First-principles data

r²SCAN+rVV10 run on Pca2_1 ZrO₂ (010) slab in vacuum (6 cation layers), polar axis ∥ c, double-sided HF adsorption at 1 per 27 Å² per face (remark: the same calculation in HSE06 missed its lab check; sensitive to the arrangement of H; the k-mesh can miss a band edge) finished: ionisation potential from the bulk valence band maximum averaged over the two faces = 8.20 eV